Compound	Case	Theory	Remark	Result
reaction ZrCp2* → Zr(cyclo[CCHCHCHCH])(Cp)* + H* on Al-terminated D023-ZrAl3(110)	-	harmonic transition-state theory on optB88-vdW//rev-vdW-DF2	the same calculation in rev-vdW-DF2 missed its lab check on barriers	200 °C forward rate constant, log10(k/s⁻¹) 4.0; 300 °C forward rate constant, log10(k/s⁻¹) 5.4; 400 °C forward rate constant, log10(k/s⁻¹) 6.5
elementary step *N2H4 → 2 *NH2 on Mo(321) in the presence of 9.0 preadsorbed CO species per nm²	1.11 nm² cell	harmonic transition-state theory on optB88-vdW//rev-vdW-DF2	the same calculation in rev-vdW-DF2 missed its lab check on clean surfaces' barriers; the layer rearranges into a lower form than its reference; the layer has a lower arrangement that the search missed; counts from the reactant's rearranged layer; the search may have missed a lower arrangement of the layer	200 °C forward rate constant, log10(k/s⁻¹) 10.2; 300 °C forward rate constant, log10(k/s⁻¹) 10.8; 400 °C forward rate constant, log10(k/s⁻¹) 11.2
transformation of surface-bound Mo(NH)Br4 into surface-bound Mo(HBr)NBr3 on the Mo/N-terminated (001) facet of β-phase Mo2N	-	harmonic transition-state theory on rev-vdW-DF2	this method missed its lab check on barriers; no saddle was found on the path	200 °C forward rate constant, log10(k/s⁻¹) -2.2; 300 °C forward rate constant, log10(k/s⁻¹) 0.8; 400 °C forward rate constant, log10(k/s⁻¹) 3.0; log10 of the reverse rate constant in s⁻¹ at 300 °C 10.5
reaction H2O* + F* → HF* + OH* on the Pt(111) surface	-	harmonic transition-state theory on RPBE//rev-vdW-DF2	a lower minimum lies just before the saddle; the saddle is mainly another motion than the bond's breaking	log10 of the forward rate constant in s⁻¹ at 200 °C, per site at unit coverages 11.4; log10 of the forward rate constant in s⁻¹ at 300 °C, per site at unit coverages 11.3; log10 of the forward rate constant in s⁻¹ at 400 °C, per site at unit coverages 11.2
Ni(CH2CHCH2)2* → Ni(CH2CHCH2)* + CH2CHCH2* on Si-terminated NiSi2(111) with 2.6 N(CH3)2 nm⁻² preadsorbed	1.15 nm² cell	harmonic transition-state theory on RPBE//rev-vdW-DF2	may be too fast, as any rise to the separated fragments isn't counted; the reactant is unbound in this method, so this means little	200 °C forward rate constant, log10(k/s⁻¹) 10.4; 300 °C forward rate constant, log10(k/s⁻¹) 10.9; 400 °C forward rate constant, log10(k/s⁻¹) 11.3
the reaction Al(CH3)3* → Al(CH3)2* + CH3* on Al/Ni-terminated NiAl(110) precovered with 1.2 iPr-dad per nm²	1.64 nm² cell, iPr-dad: 1,4-diisopropyl-1,4-diazabutadiene	harmonic transition-state theory on r²SCAN+rVV10//rev-vdW-DF2	the same calculation in rev-vdW-DF2 missed its lab check on clean surfaces' barriers	200 °C forward rate constant, log10(k/s⁻¹) 11.8; 300 °C forward rate constant, log10(k/s⁻¹) 12.0; 400 °C forward rate constant, log10(k/s⁻¹) 12.1; log10 of the reverse rate constant in s⁻¹ at 300 °C, per site at unit coverages 9.3; log10 of the reactive sticking coefficient at 300 °C, neglecting site blocking by the layer 0.0
reaction Ni(iPr-amd)2* → Ni(CH3CH(CH3)NC(CH2)NCH(CH3)CH3)(iPr-amd)* + H* on Ni/Si-terminated NiSi(111) precovered with 7.8 Ni per nm²	1.54 nm² cell, iPr-amd: N,N'-diisopropylacetamidinate	harmonic transition-state theory on rev-vdW-DF2	this method missed its lab check on clean surfaces' barriers; the surface itself rearranges; close to its periodic image, so may depend on the cell's size; may be too fast, as any rise to the separated fragments isn't counted	200 °C forward rate constant, log10(k/s⁻¹) 6.9; 300 °C forward rate constant, log10(k/s⁻¹) 7.9; 400 °C forward rate constant, log10(k/s⁻¹) 8.6; log10 of the reactive uptake coefficient per gas-surface collision at T = 300 °C 0.0
the reaction O2* → 2 O* on Rh(211) precovered with 1.7 (EtCp) per nm²	1.78 nm² cell	harmonic transition-state theory on r²SCAN+rVV10//rev-vdW-DF2	the same calculation in rev-vdW-DF2 missed its lab check on clean surfaces' barriers; it may split as it lands; the slab's lower magnetic state isn't used	200 °C forward rate constant, log10(k/s⁻¹) 10.6; 300 °C forward rate constant, log10(k/s⁻¹) 11.0; 400 °C forward rate constant, log10(k/s⁻¹) 11.3
reaction of adsorbed MoCl4 with adsorbed SiCl3 to adsorbed MoCl3 and adsorbed SiCl4 on Mo/Si-terminated tetragonal MoSi2(110)	-	harmonic transition-state theory on optB88-vdW//rev-vdW-DF2	the same calculation in rev-vdW-DF2 missed its lab check on barriers	log10 of the forward rate constant in s⁻¹ at 200 °C, per site at unit coverages 3.2; log10 of the forward rate constant in s⁻¹ at 300 °C, per site at unit coverages 5.0; log10 of the forward rate constant in s⁻¹ at 400 °C, per site at unit coverages 6.3; log10 of the reverse rate constant in s⁻¹ at 300 °C, per site at unit coverages 11.0
the reaction CH2CH* → C2H2* + H* on Al/Cu-terminated η2-CuAl(001) (axes b < c < a)	-	harmonic transition-state theory on r²SCAN+rVV10//rev-vdW-DF2	the same calculation in rev-vdW-DF2 missed its lab check on barriers	200 °C forward rate constant, log10(k/s⁻¹) 3.4; 300 °C forward rate constant, log10(k/s⁻¹) 5.2; 400 °C forward rate constant, log10(k/s⁻¹) 6.5; log10 of the reverse rate constant in s⁻¹ at 300 °C, per site at unit coverages 5.5
the reaction SiH3N(CH3)2* → N(CH3)2* + SiH3* on Si-terminated C54-TiSi2(111) precovered with 1.7 C6H6 per nm²	1.82 nm² cell	harmonic transition-state theory on optB88-vdW//rev-vdW-DF2	the same calculation in rev-vdW-DF2 missed its lab check on clean surfaces' barriers; the barrier may be too high, as the path starts above the reactants' lowest state; may be too fast, as any rise to the separated fragments isn't counted	200 °C forward rate constant, log10(k/s⁻¹) 9.3; 300 °C forward rate constant, log10(k/s⁻¹) 9.9; 400 °C forward rate constant, log10(k/s⁻¹) 10.3
elementary step SiHCl2* → SiHCl* + Cl* at the Si/Ti-terminated (0001) surface of Ti5Si3	-	harmonic transition-state theory on optB88-vdW//rev-vdW-DF2	the same calculation in rev-vdW-DF2 missed its lab check on barriers; the program warned about an electronic state; no saddle was found on the path	200 °C forward rate constant, log10(k/s⁻¹) 10.2; 300 °C forward rate constant, log10(k/s⁻¹) 10.9; 400 °C forward rate constant, log10(k/s⁻¹) 11.5; log10 of the reverse rate constant in s⁻¹ at 300 °C, per site at unit coverages -0.4
*Si2H6 → *SiH3SiH2 + *H on Ru(0001) predosed with chlorine to 5.9 atoms nm⁻²	1.02 nm² cell	harmonic transition-state theory on r²SCAN+rVV10//rev-vdW-DF2	the same calculation in rev-vdW-DF2 missed its lab check on clean surfaces' barriers; an adsorbate has partly split; it may split as it lands	200 °C forward rate constant, log10(k/s⁻¹) 12.8; 300 °C forward rate constant, log10(k/s⁻¹) 12.9; 400 °C forward rate constant, log10(k/s⁻¹) 13.0
reaction Al(dmap)(CH3)2* → Al(CH3)2* + dmap* on Al/Cu-terminated θ-CuAl2(101)	dmap: 1-dimethylamino-2-propoxide	harmonic transition-state theory on rev-vdW-DF2	this method missed its lab check on barriers; DFT didn't follow the whole path	200 °C forward rate constant, log10(k/s⁻¹) 4.3; 300 °C forward rate constant, log10(k/s⁻¹) 5.7; 400 °C forward rate constant, log10(k/s⁻¹) 6.7; log10 of the reverse rate constant in s⁻¹ at 300 °C, per site at unit coverages 5.9; log10 of the reactive uptake coefficient per gas-surface collision at T = 300 °C -0.3
SiF3N(CH3)2(ads) → N(CH3)2(ads) + SiF3(ads) on HfSi(210) (Si termination, cell axes b < c < a)	-	harmonic transition-state theory on rev-vdW-DF2	this method missed its lab check on barriers; DFT didn't follow the whole path	200 °C forward rate constant, log10(k/s⁻¹) 8.1; 300 °C forward rate constant, log10(k/s⁻¹) 8.9; 400 °C forward rate constant, log10(k/s⁻¹) 9.4; log10 of the reverse rate constant in s⁻¹ at 300 °C, per site at unit coverages 4.6; log10 of the reactive uptake coefficient per gas-surface collision at T = 300 °C -1.4
the reaction SiBr3* → SiBr2* + Br* on Si-terminated Mo5Si3(110)	-	harmonic transition-state theory on optB88-vdW//rev-vdW-DF2	the same calculation in rev-vdW-DF2 missed its lab check on barriers; further bonds break past the saddle	200 °C forward rate constant, log10(k/s⁻¹) 11.1; 300 °C forward rate constant, log10(k/s⁻¹) 11.4; 400 °C forward rate constant, log10(k/s⁻¹) 11.6; log10 of the reverse rate constant in s⁻¹ at 300 °C, per site at unit coverages 2.3
reaction Al(CH3)(Cp)* → Al(CH3)* + (Cp)* on Al/Ir-terminated IrAl(110)	-	harmonic transition-state theory on rev-vdW-DF2	this method missed its lab check on barriers; an adsorbate's ring lies on the surface, and has nearly left its metal	200 °C forward rate constant, log10(k/s⁻¹) 8.9; 300 °C forward rate constant, log10(k/s⁻¹) 9.7; 400 °C forward rate constant, log10(k/s⁻¹) 10.3
elementary step CHCHCHCHCH* → CHCHCCHCH* + H* at the Co/Si-terminated (110) surface of CoSi2	-	harmonic transition-state theory on optB88-vdW//rev-vdW-DF2	the same calculation in rev-vdW-DF2 missed its lab check on barriers	200 °C forward rate constant, log10(k/s⁻¹) 7.8; 300 °C forward rate constant, log10(k/s⁻¹) 8.7; 400 °C forward rate constant, log10(k/s⁻¹) 9.3; log10 of the reverse rate constant in s⁻¹ at 300 °C, per site at unit coverages 2.5
reaction Al(CH3)* → Al* + CH3* on Al/Rh-terminated RhAl(110) precovered with 5.9 P per nm²	1.01 nm² cell	harmonic transition-state theory on r²SCAN+rVV10//rev-vdW-DF2	the same calculation in rev-vdW-DF2 missed its lab check on clean surfaces' barriers; the surface itself rearranges; the barrier may be too low, as DFT didn't follow the whole path	200 °C forward rate constant, log10(k/s⁻¹) -5.3; 300 °C forward rate constant, log10(k/s⁻¹) -2.2; 400 °C forward rate constant, log10(k/s⁻¹) 0.0; log10 of the reverse rate constant in s⁻¹ at 300 °C, per site at unit coverages -0.2
reaction Ni(EtCp)* + H* → Ni* + EtCpH* on Al-terminated Ni2Al3(10-11)	EtCpH: 1-ethylcyclopentadiene	harmonic transition-state theory on rev-vdW-DF2	this method missed its lab check on barriers; the surface itself rearranges; the saddle is only one stage's, and another may be higher; DFT didn't follow the whole path	log10 of the forward rate constant in s⁻¹ at 200 °C, per site at unit coverages -16.9; log10 of the forward rate constant in s⁻¹ at 300 °C, per site at unit coverages -11.9; log10 of the forward rate constant in s⁻¹ at 400 °C, per site at unit coverages -8.3
C2H5* → CH3CH* + H* on Ir(100)	-	harmonic transition-state theory on rev-vdW-DF2	this method missed its lab check on barriers	200 °C forward rate constant, log10(k/s⁻¹) 12.3; 300 °C forward rate constant, log10(k/s⁻¹) 12.4; 400 °C forward rate constant, log10(k/s⁻¹) 12.4; log10 of the reverse rate constant in s⁻¹ at 300 °C, per site at unit coverages 7.5
reaction HfH(Cp)* → HfH* + (Cp)* on Hf/N-terminated HfN(100)	-	harmonic transition-state theory on optB88-vdW//rev-vdW-DF2	the same calculation in rev-vdW-DF2 missed its lab check on barriers	200 °C forward rate constant, log10(k/s⁻¹) -5.3; 300 °C forward rate constant, log10(k/s⁻¹) -2.0; 400 °C forward rate constant, log10(k/s⁻¹) 0.2; log10 of the reverse rate constant in s⁻¹ at 300 °C, per site at unit coverages 7.2
the reaction SiH2I2* → SiHI2* + H* on Si-terminated MnP-type RhSi(011) (axes b < a < c) precovered with 12.6 Si per nm²	1.58 nm² cell	harmonic transition-state theory on rev-vdW-DF2	this method missed its lab check on clean surfaces' barriers; the search may have missed a lower arrangement of the layer	200 °C forward rate constant, log10(k/s⁻¹) 9.8; 300 °C forward rate constant, log10(k/s⁻¹) 10.3; 400 °C forward rate constant, log10(k/s⁻¹) 10.6; log10 of the reverse rate constant in s⁻¹ at 300 °C, per site at unit coverages 3.6; log10 of the reactive uptake coefficient per gas-surface collision at T = 300 °C -1.2
dissociation of adsorbed SiCl4 into SiCl3* and Cl* on Ni-terminated δ-Ni2Si(100) (lattice parameters b < a < c) bearing 7.6 O atoms per nm²	1.05 nm² cell	harmonic transition-state theory on r²SCAN+rVV10//rev-vdW-DF2	the same calculation in rev-vdW-DF2 missed its lab check on clean surfaces' barriers; the surface itself rearranges; the layer rearranges into a lower form than its reference; the layer has a lower arrangement that the search missed; counts from the reactant's rearranged layer; may include a further rebuilding of the surface	200 °C forward rate constant, log10(k/s⁻¹) 4.3; 300 °C forward rate constant, log10(k/s⁻¹) 5.6; 400 °C forward rate constant, log10(k/s⁻¹) 6.6